Computed values

Crystal & Space group & System & Functional & Remark & Result \\
\hline
Bi$_5$SbSe$_6$ & P3m1 & - & PBE+D3(BJ) & - & formation enthalpy -0.3 eV per atom \\
ZrSi$_2$Ge$_3$ & Cm & - & PET-OMAD-S (machine-learned potential) & - & G$_{Hill}$ 29.49 GPa; aggregate Young's modulus Y (VRH) 78.21 GPa; Poisson's ratio from the Hill-averaged bulk and shear moduli 0.326; isotropic aggregate V$_P$ 4.759 km s⁻¹; polycrystalline transverse sound velocity 2.418 km s⁻¹; Debye temperature from elastic wave velocities 297.0 K \\
alpha-titanium nitride bromide & Pmmn & - & MACE-MPA-0+D3(BJ) (machine-learned potential) & without LO-TO splitting & highest-frequency Γ mode without LO–TO splitting 586 cm^-1 \\
In$_5$GaN$_6$ & P31m & +2% uniaxial strain parallel to [1$\bar{1}$00] & GFN1-xTB (tight binding) & - & energy difference ΔE with respect to the unstrained lattice 1.850 meV per atom; axial stress under uniaxial loading (tensile positive) 1.821 GPa \\
TiGaSb & Fdd2 & - & GGA-PBEsol & - & maximum first-shell Ti–neighbour separation r$_{max}$ 3.460 Å \\
CdZnSeTe & Pmm2 & - & GGA-PBE & - & maximum first-shell Zn–neighbour separation r$_{max}$ 2.663 Å \\
WTiSi$_4$ & C2/m & - & LDA & - & mean density of states in a window of roughly ±0.2 eV centred on E$_F$ 0.316 states/eV per atom \\
WNbS$_2$Te$_2$ & P3m1 & -3% uniaxial strain parallel to [11$\bar{2}$0] & rev-vdW-DF2 & - & volume per atom 22 Å^3/atom \\